Simulation summary

Task: estimate the DFT (r2SCAN) result for Co₁₀YLa (space group #47).
Answer: magnetisation 1.06 T and spin polarisation at Fermi level -62 %

Task: estimate the DFT (r2SCAN) result for Pb₂RaBrF₅ (space group #129).
Answer: distance to the next valence band 0.00 eV

Task: estimate the DFT (r2SCAN) result for Co₂La₃B₂N₃ (space group #139).
Answer: elastic constant (C11) 241 GPa, elastic constant (C12) 134 GPa, elastic constant (C13) 108 GPa, elastic constant (C33) 268 GPa, elastic constant (C44) 70.7 GPa and elastic constant (C66) 106 GPa

Q: What does r²SCAN+rVV10 shifted to the HSE06 gap give for Cu₂BaGeSe₄ (space group #23)?
A: The refractive index at long wavelengths is 2.64, the electronic permittivity is 6.96, the refractive index at 589 nm is 2.93, the birefringence at long wavelengths is 0.144, the birefringence at 589 nm is 0.223 and the onset of direct absorption at 1 per μm is 1.95 eV.

Q: What does r²SCAN+rVV10 give for TlInAl2Cl8 (space group R-3)?
A: The volume is 28.2 Å³ per atom.

Task: estimate the DFT (r2SCAN) result for AmLiSe₂ (space group #166).
Answer: mean Bader charge (Li) 0.91 e, mean Bader charge (Am) 1.62 e and mean Bader charge (Se) -1.26 e

Q: What does DFT (r2SCAN) give for In₃Rh₄Y (space group #166)?
A: The nearest neighbours (Rh–In) is 2.70 Å and the nearest neighbours (Y–Rh) is 2.86 Å.

Q: What does DFT (r2SCAN) give for RhNi₄Ti (space group #191)?
A: The states at the Fermi level is 0.88 per eV per atom.

Task: estimate the hybrid DFT (HSE06) result for InCuNaBr₆ (space group #5).
Answer: computed band gap 1.92 eV

Task: estimate the r²SCAN+U result for CaFe₄P₄O₁₆ (space group #2).
Answer: electron density of states mass 20 m_e, effective density of conduction states at 300 K 2.3e+21 per cm³, distance to the next conduction band of its spin 0.10 eV, hole density of states mass 21 m_e, effective density of valence states at 300 K 2.4e+21 per cm³ and distance to the next valence band of its spin 0.02 eV

Q: What does r²SCAN+rVV10 give for AuH₃SI₃ (space group #7)?
A: The field gradient Vzz (S) is -12.4 ×10²¹ V/m², the field gradient's asymmetry (S) is 0.36, the quadrupole coupling size (S) is 20.7 MHz and the highest NQR line (S) is 10.6 MHz.

Task: estimate the DFT (r2SCAN) result for LaScAgAl (space group F-43m).
Answer: formation energy -0.28 eV per atom

Task: estimate the DFT (r2SCAN) result for CuScSi₂ (space group #63).
Answer: elastic constant (C11) 166 GPa, elastic constant (C12) 81.2 GPa, elastic constant (C13) 59.4 GPa, elastic constant (C22) 234 GPa, elastic constant (C23) 113 GPa and elastic constant (C33) 194 GPa

Task: estimate the DFT (r2SCAN) result for CaAs₂P (space group #2).
Answer: sunlight absorbed by an opaque piece 62 %, daylight through a 10 nm film 37 %, width of hyperbolic range 0.00 eV and mean interband ε2 from 800 to 2500 nm 1.7

Q: What does DFT (r2SCAN) give for RhRuMn₂ (space group #123)?
A: The electrons per atom (filled shells, Mn 3d) is 5.5, the band centre from the Fermi level (filled shells, Mn 3d) is -2.80 eV, the electrons per atom (filled shells, Ru 4d) is 7.4, the band centre from the Fermi level (filled shells, Ru 4d) is -2.74 eV, the electrons per atom (filled shells, Rh 4d) is 8.4 and the band centre from the Fermi level (filled shells, Rh 4d) is -2.75 eV.

Task: estimate the r²SCAN+rVV10 result for C₅H₆S₄ (space group #15).
Answer: hole mass (along b) 9.1 m_e, hole mass (at 18° from c) 11 m_e and hole mass (at 18° from the normal to the bc plane) 16 m_e